Calculated properties

NbFe4In (F-43m) by HSE06 -> computed E_gap 0.00 eV
monoclinic PuPa₂K₃Se₆ (C2/m) by r²SCAN+rVV10 -> computed E_gap 0.14 eV
monoclinic Er₂TbSmN₄ (P2/m) by HSE06 (remark: 4f levels left out) -> computed E_gap 0.79 eV
tetragonal Sn₂Ir₂Y (P4/nmm) by r2SCAN -> computed E_gap 0.00 eV